nitrogen at the Σ11 (332)[1$\bar{1}$0] symmetric tilt boundary of body-centered cubic Mo, Γ = 1/0.93 atoms/nm²; r²SCAN (remark: not checked against measurements); solute segregation energy at the fracture surface, lowest-energy site of both surfaces, relative to an interstitial site in bulk Mo (negative means attraction to the surface): -2.40 eV